First-principles data

the clean p(2×2)-reconstructed Ge(100) surface with asymmetric (buckled) dimers after uptake of 0.8 HCl/nm² (1.28 nm² slab cell) was studied in HSE06//r2SCAN+rVV10 (remark: r2SCAN+rVV10 missed its lab check on level shifts), where its shift of the vacuum level from the unmodified surface, relative to the potential deep in the slab equals 0.28 eV.
Within HSE06//r2SCAN+rVV10, initially clean, siloxane-capped alpha-quartz SiO₂(0001) after adsorption of 3.5 × 10¹⁴ HCl molecules/cm² (1.44 nm² slab cell) (remark: a rebuilt layer, which a real surface needn't reach) is found to have a shift of the vacuum level from the unmodified surface, relative to the potential deep in the slab of -0.61 eV.
α-Al₂O₃(1-102) (initially bare) at a coverage of 6.6 HF/nm² (1.22 nm² slab cell) was studied in HSE06//r2SCAN+rVV10, where its shift of the vacuum level from the unmodified surface, relative to the potential deep in the slab equals 2.16 eV.
a-Si₃N₄ with F and NH (rearranged) plus 1.7 adsorbed HF per nm² (1.16 nm² slab cell) was studied in r2SCAN+rVV10 (remark: a rebuilt layer, which a real surface needn't reach; one patch of a glass that a learned potential made), where its shift of the vacuum level from the unmodified surface, relative to the potential deep in the slab equals -0.36 eV.
initially bare bixbyite Y2O3(111), after replacing 3.1 O per nm² by 2 Br each (1.94 nm² cell) was studied in r2SCAN+rVV10 (remark: a rebuilt layer, which a real surface needn't reach), where its shift of the vacuum level from the unmodified surface, relative to the potential deep in the slab equals 1.61 eV.
Br adsorbed on clean Si(111)-2×2 (adatom and rest-atom structure), 10.4 atoms/nm² (1.53 nm² slab cell) was studied in HSE06//r2SCAN+rVV10 (remark: a rebuilt layer, which a real surface needn't reach; r2SCAN+rVV10 missed its lab check on level shifts), where its shift of the vacuum level from the unmodified surface, relative to the potential deep in the slab equals 0.93 eV.